Computed values

## monoclinic Al4Se3S2 (space group C2/m)
PET-MAD-S 1.6 (machine-learned potential) results
lowest zone-center optical phonon frequency (negative if imaginary): 105.1 cm^-1

## tetragonal LiAgGa2S4 (space group I-4)
MACE-MPA-0 (machine-learned potential) results
incompressibility: 50 GPa

## monoclinic Zr2NbVW2 (space group C2/m)
PET-OMAD-S (machine-learned potential) results
largest normal-mode wavenumber at the simulation cell's Brillouin-zone center: 304.9 cm^-1
enthalpy of mixing ΔH_mix from the Imma end members ZrNbW and ZrVW: 8.586 meV atom⁻¹

## rhombohedral Pb3SnSTe3 (space group R3m), -2% axial strain in the [0001] direction
HLE17 results
theoretical band gap E_g: 1.04 eV

## trigonal Zr2Ni4ZnAl (space group P-3m1)
LDA results
theoretical band gap E_g: 0.00 eV

## YInF4 (space group C2/c), on the lattice of ScInF4
DD-RSH-CAM results
theoretical direct band gap: 4.087 eV

## orthorhombic Sc2S2BrI (space group Pmm2)
PET-OMat-S+D3(BJ) (machine-learned potential) results
cell volume per atom: 26.5 Å³/atom

## tetragonal Sc3Co2Ga (space group P4/mmm), -3.6% axial strain in the [001] direction
PBEsol results
cell volume per atom: 15.6 Å³/atom

## orthorhombic SrMg2Se3 (space group Immm), at the lattice parameters of CaMg2Se3
PBEsol results
lowest zone-center optical phonon frequency (negative if imaginary): 64.56 cm^-1
one-third of the trace of the high-frequency dielectric tensor: 6.518
direction-averaged n(0): 2.553

## tetragonal Al2Se2Te (space group I41md), pressurized to 8 GPa
HSE06 results
theoretical direct band gap: 2.765 eV

## rhombohedral Cd2HgZn2Se5 (space group R3m)
PBEsol results
remark: doubtful
in-plane (⊥ c) lattice thermal conductivity at 300 K: 2.276 W m-1 K-1
lattice contribution to the c-axis thermal conductivity at 300 K: 0.993 W m-1 K-1
κ_l,avg (300 K, no isotope scattering): 1.877 W m-1 K-1

## trigonal Mg2Pd3Sb (space group P-3m1), under biaxial strain of -1.2% in the (0001) plane
r2SCAN results
lowest zone-center optical phonon frequency (negative if imaginary): 73.54 cm^-1